Computed values

According to PBE+D3(BJ), Ga2TeSe [R3m] (at 4 GPa) has a volume change of -9.372 %.
At the PBE+D3(BJ) level, In2SbBi [P4mm, #99] (at a pressure of 6 GPa) shows a volume change of -10.63 %.
According to DFT-PBE, CuPt-ordered GaAlAs2 (at a pressure of 1 GPa) has a volume change of -1.492 %.
According to DFT-PBEsol, CrFeCuIn [P4mm, #99] (at a pressure of 2 GPa) (remark: not the ground state) has a volume change of -1.639 %.
According to rev-vdW-DF2, WTaSe2Te2 [P3m1] (at 4 GPa) has a volume change of -7.184 %.
According to DFT-PBE, Ag2I3 [R-3c, #167] (at a pressure of 4 GPa) has a volume change of -10.30 %.
According to rev-vdW-DF2, AlBN2 [P-62m, #189] (at a pressure of 1 GPa) has a volume change of -2.791 %.
According to DFT-PBEsol, lithium orthothiophosphate (Li3PS4) [I-42m, #121] (at a pressure of 2.5 GPa) has a volume change of -6.135 %.